When the reaction NH3(g) → NH2* + H* (dissociative adsorption) at two neighbouring rebonded atoms at a step's foot (bare Si and bare Si) on otherwise H-covered Si(001)-(2×1) with SB steps (rebonded) (4.73 nm² surface cell) is calculated with r²SCAN+rVV10 (remark: not checked against measurements), the adsorption energy before reaction (negative if bound) is -1.32 eV and the reaction energy (from the separated reactants to the product) is -2.55 eV.

We ran RPBE//r²SCAN+rVV10 on a neutral B atom on Si's site in 4H-SiC (11-20) surface with all dangling bonds capped by H (1.07 nm² surface cell) (remark: r2SCAN+rVV10 missed its lab check; may include the trapping of the dopant's carrier) and found that its segregation energy from the fifth atomic layer to the top atomic layer (negative if favourable) is -0.61 eV, its segregation energy from the fifth atomic layer to the third atomic layer (negative if favourable) is 0.02 eV, its segregation energy from the fifth atomic layer to the fourth atomic layer (negative if favourable) is -0.01 eV and its segregation energy from the fifth atomic layer to the top atomic layer, with that site's H gone to the gas as ½ H2 (negative if favourable) is -1.99 eV.

When the aqueous equilibrium [Bi(H2O)8]³⁺ + C2H4O7P2⁴⁻ ⇌ [Bi(C2H5O7P2)(OH)(H2O)4]⁻ + 3 H2O (ligand, in any protonation state: 1-hydroxyethane-1,1-diphosphonate) is calculated with PBE0-D3(BJ)/SMD//B3LYP-D4 with no outer waters (remark: the same calculation in ωB97M-V/SMD missed its lab check; the method's mean absolute error on like measurements is 8.8 log units), the log10 of the binding constant at 25 °C is 46.7.

We ran r²SCAN+rVV10 on the reaction TaCl5 → TaCl4* + Cl* at a full inhibitor layer of aniline (bound by aniline → C6H6N* + ½ H2; 5.4 per nm²), less one molecule per cell, on clean Cu(111) (1.48 nm² supercell) (remark: not checked against measurements) and found that its reaction energy (from the separated reactants to the adsorbed products) is 1.22 eV.

We ran scalar-relativistic ωB97M-V on an isolated pair of neutral Mn and Kr atoms (lowest electronic state found, classical scattering by the repulsive part of the potential, by centre-of-mass energy) (remark: not checked against measurements) and found that its momentum-transfer cross section (at 100 eV) is 3.98 Å², its momentum-transfer cross section (at 300 eV) is 2.42 Å², its momentum-transfer cross section (at 1000 eV) is 1.29 Å² and its momentum-transfer cross section (at 3000 eV) is 0.638 Å².

When Cl at the fcc Rh Σ5 (310)[001] symmetric tilt GB (0.91 nm² per solute atom) is calculated with GGA-PBEsol (remark: only its sign in r2SCAN was checked against measurements), the Rice-Wang change in the work of separation per solute atom (negative if embrittling) (solute left where the cleavage finds it) is -3.62 eV.

When the gas-phase reaction InF3(NMe3) → InF3 + NMe3 is calculated with a collision-limit estimate on CCSD(T)//PBE0-D3(BJ) (remark: not checked against measurements), the log10 of an upper bound on the high-pressure rate constant in s⁻¹ (200 °C) is -0.7, the log10 of an upper bound on the high-pressure rate constant in s⁻¹ (300 °C) is 2.6 and the log10 of an upper bound on the high-pressure rate constant in s⁻¹ (400 °C) is 4.9.

We ran PBE0-D3(BJ) on r²SCAN+rVV10 geometries on the reaction Ge-O + H2 → Ge-H + H-O of one molecule with one Ge-O bond in amorphous GeO2 (at one 1.76 Å bond picked as typical, with the attacked Ge bonded to 4 O, and the leaving O to 2 Ge at an angle of 126° to the bond) (remark: the same calculation in r2SCAN+rVV10 missed its lab check on reaction energies; a learned potential made the glass; reducing the cations instead may be far more favourable) and found that its reaction energy (from the free gas and the empty glass, negative if favourable) is 0.41 eV.

We ran r²SCAN+rVV10 on InCl3(ads) on a-InGaZnO4, OH site density 6.9 /nm² (coverage 0.86 × 10¹⁴ cm⁻², molecular state) (remark: partly dissociated, with a bond stretched by over 18%; one small patch, and a learned potential made the glass; the surface is metastable, as it has a lower form; a bond of the surface opens) and found that its deformation energy of the surface is 2.71 eV, its deformation energy of the adsorbate is 1.97 eV, its interaction energy of the deformed adsorbate and surface is -7.65 eV, its nonlocal dispersion term of the adsorption energy is -0.53 eV, its zero-point energy change on adsorption is 0.03 eV and its highest harmonic wavenumber of the adsorbate is 354 cm-1.

We ran DD-r²SCAN on Y_{Hf} in hafnon (hafnium(IV) silicate) (most favourable atomic arrangement for each defect charge) (remark: not checked against measurements) and found that its relaxation volume (charge 0) is 9.9 Å³.

When wurtzite-phase GaN ((0001)-oriented film, ε = -2% (biaxial), monodomain) is calculated with r²SCAN+rVV10, the clamped-ion piezoelectric constant e33 is -0.93 C/m², the internal-strain part of the piezoelectric constant e33 is 1.52 C/m² and the clamped-ion elastic constant C33 is 504 GPa.

We ran B3LYP-D4/C-PCM on the aqueous Si(OSiH3)3–F + H2O reaction (Si–F cleavage assisted by HF, cluster model of fluorinated SiO2) (plus 3 explicit H2O, etchant conc. 1 M, proceeding associatively) (remark: this method missed its lab check) and found that its Gibbs energy rise at 25 °C (between the two points that set ωB97M-V's barrier) is 84.5 kJ/mol.

We ran HSE on Co_{B} in c-boron nitride (most favourable atomic arrangement for each defect charge) (remark: not checked against measurements) and found that its relaxation volume (charge +1, Fermi level at the valence band top) is 7.6 Å³, its relaxation volume (charge +1, Fermi level at the conduction band bottom) is 8.1 Å³, its slope of the formation energy with tensile biaxial strain in the (001) plane (charge +1, Fermi level at the valence band top, minimum over orientations) is -350 meV/%, its slope of the formation energy with tensile biaxial strain in the (001) plane (charge +1, Fermi level at the valence band top, maximum over orientations) is -272 meV/%, its slope of the formation energy with tensile strain under uniaxial stress along [110] (charge +1, Fermi level at the valence band top, minimum over orientations) is -233 meV/% and its slope of the formation energy with tensile strain under uniaxial stress along [110] (charge +1, Fermi level at the valence band top, maximum over orientations) is -120 meV/%.

When an N atom (bonded to N, and to 3 Ru of the surface) of intact adsorbed N2O on clean Ru(0001) (coverage 0.99 × 10¹⁴ cm⁻²) is calculated with r²SCAN ΔSCF on r²SCAN+rVV10 geometries (remark: not checked against measurements; at best metastable, as a reacted form is lower), the core-level N 1s binding-energy shift (relative to N bonded to N in gaseous N2O, after adding the adsorbate-free surface's work function) is -5.33 eV, the initial-state part of the N 1s shift (relative to N bonded to N in gaseous N2O, after adding the adsorbate-free surface's work function) is 0.13 eV and the final-state (screening) part of the N 1s shift (relative to N bonded to N in gaseous N2O, after adding the adsorbate-free surface's work function) is -5.46 eV.

We ran rev-vdW-DF2 on SiCl2N(C(CH3)(NCH3))(CH3)* → Me-amd* + SiCl2* on Si-terminated RhSi(011) (MnP-type, b < a < c) (Me-amd: N,N'-dimethylacetamidinate) (remark: this method missed its lab check) and found that its activation barrier from the adsorbed reactant is 0.54 eV.

We ran r²SCAN + T-matrix and Boltzmann transport on As_{Sb} in AlSb (aluminium antimonide) (charge state 0, 1×10²⁰ defects per cm³) (remark: this method missed its lab check) and found that its mean phonon-defect scattering rate from the mass change alone (0.5 THz) is 0.0098 ns⁻¹, its mean phonon-defect scattering rate from the mass change alone (1 THz) is 0.18 ns⁻¹, its mean phonon-defect scattering rate from the mass change alone (1.5 THz) is 1.4 ns⁻¹, its mean phonon-defect scattering rate from the mass change alone (2 THz) is 7.4 ns⁻¹ and its mean phonon-defect scattering rate from the mass change alone (3 THz) is 32 ns⁻¹.

We ran RPBE//rev-vdW-DF2 on Cl atom transfer from adsorbed SiClF2 to the Si-terminated C54-TiSi2(111) surface, leaving SiF2* (remark: not checked against measurements) and found that its reaction energy (each species adsorbed separately) is 0.23 eV.

When the reaction GeCl2(g) + Cl* → GeCl3* (insertion in a surface bond) at a surface Ge atom next to Ge on Cl/Si(001)-(2×1) (2.36 nm² surface cell) is calculated with transition-state theory on rev-vdW-DF2//r²SCAN+rVV10 (remark: not checked against measurements), the log10 of the rate of crossing the barrier in s⁻¹ (from the gas at 1 Torr, per free site, 400 °C) is -2.0, the log10 of the rate of crossing the barrier in s⁻¹ (from the gas at 1 Torr, per free site, 600 °C) is -1.2, the log10 of the rate of crossing the barrier in s⁻¹ (from the gas at 1 Torr, per free site, 800 °C) is -0.7, the log10 of the rate of crossing the barrier in s⁻¹ (from the gas at 1 Torr, per free site, 1000 °C) is -0.4, the log10 of the rate constant of crossing the barrier in s⁻¹ (from the adsorbed state, 400 °C) is 7.0 and the log10 of the rate constant of crossing the barrier in s⁻¹ (from the adsorbed state, 600 °C) is 8.1.

We ran r²SCAN on the (Mg_{Si}–V_{C}) defect complex in 4H-carborundum (space group P63mc, hexagonal) (at the h site of Si and the k site of C, spin moment 1 μB in charge state +1 and 0 μB in charge state 0) (remark: such values missed their lab check) and found that its emission width at 0 K (electron capture at charge +1) is 0.38 eV.

We ran r²SCAN+rVV10 with HSE06 band edges on P_{Ge} in cristobalite-like germanium(IV) selenide (space group I-42d, tetragonal) (optimal growth conditions for doping, P at -0.17 eV and Ge at -0.9 eV on a chemical-potential scale where the pure elements are 0) (remark: not checked against measurements) and found that its formation energy with Fermi level at valence band top (charge +1) is -0.65 eV, its formation energy with Fermi level at valence band top (charge 0) is 0.88 eV, its formation energy with Fermi level at valence band top (charge -1) is 2.29 eV and its formation energy with Fermi level in mid gap is 0.54 eV.

When the (Sn_{Ge}–V_{Ge}) defect complex in Ge (germanium) (N↑ − N↓ equivalent to 1 μB at q = -1 and 0 μB at q = -2) is calculated with HSE (remark: it has rearranged away from the named sites; depends on the cell's size), the mass-weighted displacement ΔQ between the charge states (-1/-2) is 0.78 amu^½ Å and the largest displacement of an atom between the charge states (-1/-2) is 0.03 Å.

When Sc-substituted m-phase HfO2 (P21/c) with a Sc cation fraction of 6.25% and a compensating O-vacancy fraction of 1.56% (epitaxially strained to the (001) plane of the polar phase at +3% biaxial strain, in its own lowest-energy orientation, single Hf30Sc2O63 SQS) is calculated with GGA-PBEsol (remark: not checked against measurements), the shortest edge of the pseudocubic cell is 5.078 Å, the middle edge of the pseudocubic cell is 5.168 Å and the longest edge of the pseudocubic cell is 5.378 Å.

We ran PBEsol ΔSCF on r²SCAN+rVV10 geometries on a surface Ti atom (bonded to 5 N, and to O of the adsorbate; level with the adsorbate-free surface's top heavy atom; one of 2 alike) beside reacted EtCOOH (split into C3H5O2 (on Ti) and H (on Ti)) on bare TiN (100) substrate (coverage 0.86 × 10¹⁴ cm⁻²) (remark: its lab check passed, but had no case like this; its calibration, in a metal, may not carry over; other products may be lower) and found that its core-level Ti 2p3/2 binding energy (from the Fermi level, calibrated to one measured line) is 455.09 eV.

We ran r²SCAN on C on Si's site next to F on O's site in alpha-quartz SiO2 (space group P3221) (charge +1, C1 symmetry, local vibrational mode: the highest of 4) (remark: its lab check passed, but had no case like this) and found that its isotope shift of the harmonic wavenumber (¹³C in place of ¹²C at the defect's C) is -39.6 cm-1 and its isotope shift of the harmonic wavenumber (¹⁸O in place of ¹⁶O at an O 1.27 Å from the defect's C) is -15.0 cm-1.